{"compound": "MoO₂(CH₃)Br + H → MoO₂Br + CH₄ reaction with all species adsorbed on Mo(321)", "method": "rev-vdW-DF2", "remark": "this method puts whole depositions too far uphill", "reaction energy for separately adsorbed reactants and products [eV]": 0.18}
{"compound": "the reaction RuO3(OH)* → RuO3* + OH* on Ru(0001)", "method": "optB88-vdW//rev-vdW-DF2", "remark": "this method puts whole depositions too far uphill", "reaction energy for separately adsorbed reactants and products [eV]": -0.38}